First-principles data

Within r²SCAN, the (01-12) face of Sc8C3N (space group R-3m) (top layer Sc4C2, then Sc4CN) is found to have a workfunction of 3.0 eV.

The (100) face of CaZrSiO5 (space group C2/c) (top layer O, then O and CaZrSiO) was studied in r²SCAN, where its energy of filled surface states above the top of the valence band equals 0.62 eV and its mean in-plane tensile surface stress equals 2.1 N/m.

Within r²SCAN, Ba2Si3O8 (dibarium trisilicate) (space group P2_1/c) is found to have a calculated bandgap of 5.2 eV.

A Rb_Cd center in RbCdCl3 (rubidium cadmium trichloride) (space group Pnma) was studied in r²SCAN+rVV10 with HSE06 band edges (remark: further charges may be stable), where its free-to-bound emission linewidth at room temperature (electron capture in charge state 0) equals 0.71 eV.

A Li_i center in CrO3 (chromic anhydride) (space group Ama2) was studied in r²SCAN+rVV10 with HSE06 band edges (remark: further charges may be stable), where its ZPL (h⁺ capture at q = 0) equals 2.36 eV, its lattice relaxation energy for hole capture by the 0 charge state equals 0.51 eV, its mean phonon energy E_ph for capture of a hole by the 0 charge state equals 91 meV, its classical barrier ΔE_b for non-radiative hole capture in the 0 charge state equals 1.68 eV, its peak photon energy emitted if hole capture by the 0 charge state is radiative equals 1.85 eV and its PL band width W(300 K) for hole capture by the 0 state equals 0.52 eV.

Within HSE06, the V_N-V_Si associate in sinoite (disilicon dinitride oxide) (remark: v_N–v_Si(-1) can rearrange into a lower defect; v_N–v_Si can rearrange into a lower defect) is found to have a total magnetic moment in charge state -1 of 0 μB.

A Ga_Cd center in CdGa4Sb4Se (space group R3m) was studied in HSE06, where its E(+/0) - E_VBM equals 0.80 eV and its E_CBM - E(+/0) equals 0.00 eV.

The (100) surface of LaY3O6 (space group Ia-3) (ending in half a plane of O over half a plane of Y, Y, 2 O, half a plane of O and 2 O, from the bulk band edges) was studied in r²SCAN, where its ionization potential equals 6.3 eV.

The (211) surface of LaCrO3 (space group Pm-3m) (ending in half a plane of O over LaCrO, from the bulk band edges) was studied in HSE06, where its E_vac − E_CBM equals 2.5 eV.

The (100) face of Ba4WN4Cl2 (space group P2_1/m) (top layer Ba, then N) was studied in r²SCAN+rVV10, where its bulk CBM minus lowest unoccupied surface-state energy equals 0.30 eV and its mean in-plane tensile surface stress equals 0.5 N/m.

The (10-11) face of CaCu5-type YFe5 (top layer YFe2, then Fe) was studied in r²SCAN, where its workfunction equals 3.4 eV.

Within DD-RSH-CAM, a V_O center in Pb5Ti5O14 (space group P1) (Wyckoff position 1a (0.8, 0.89, 0.59)) is found to have an E(4+/2+) - E_VBM of 0.62 eV and an E_CBM - E(4+/2+) of 1.24 eV.

Within r²SCAN+rVV10 with HSE06 band edges, a Mg_Sc center in BiScS3 (space group P2_1/m) (at the chemical potential limit most favorable to the defect) is found to have a formation energy at the VBM for charge state +1 of 1.43 eV, a formation energy at the VBM for charge state 0 of 1.09 eV and a formation energy at the VBM for charge state -1 of 1.10 eV.

SrPdF4 (space group I4/mcm) was studied in r²SCAN, where its ΔE_f equals -2.8 eV atom⁻¹.

Platinum dissolved at low concentration in δ1-molybdenum mononitride was studied in r²SCAN (remark: it replaces Mo; with a chemical potential of 0.0 eV for the replaced atom), where its solution energy relative to the elemental solute equals 2.73 eV.

Within r²SCAN+U, the (010) face of Mg(VO)2(PO4)2 (space group P2_1/c) (top layer a half-occupied layer of O, then V) is found to have a displacement of surface oxygen atoms away from the middle of the slab of 0.00 Å.

Within r²SCAN, a neutral V_Lu center in pyrochlore Lu2Ru2O7 (Lu-rich) is found to have a defect formation energy (no ionic relaxation) of 11.63 eV and a total moment difference (final − initial) of 2.8 μB.

Within r²SCAN with HSE06 band edges, a Si_Ga center in Zn2GaO2N (space group Cmc2_1) is found to have an E(+/0) - E_VBM of 2.61 eV and an E_CBM - E(+/0) of 0.03 eV.

The (001) surface of Ba2(O2)F2 (space group C2/m) (ending in F over Ba, from the bulk band edges) was studied in HSE06, where its E_vac − E_CBM equals 0.4 eV.

The (01-12) face of SrPt2Al (space group R-3m) (top layer Pt2Al, then Sr) was studied in r²SCAN, where its displacement of surface aluminum atoms away from the middle of the slab equals -0.02 Å and its displacement of surface platinum atoms away from the middle of the slab equals -0.27 Å.

A H_i center in GaAlF6 (space group R-3) was studied in HSE06, where its E(+/−) - E_VBM equals 6.90 eV and its E_CBM - E(+/−) equals 2.02 eV.

The (011) face of SeO2 (selenious anhydride) (space group P2_12_12_1) (top layer O, then Se, O and O) was studied in r²SCAN+rVV10, where its mean in-plane tensile surface stress equals -0.2 N/m.

Within r²SCAN, the (110) face of Sc2Sb (space group P4/nmm) (top layer Sc, then ScSb) is found to have a workfunction of 3.1 eV.

The (001) surface of Ba2La2Co4O11 (space group Pmmm) (ending in 2 O over Ba, from the bulk band edges) was studied in HSE06, where its E_vac − E_CBM equals 1.6 eV.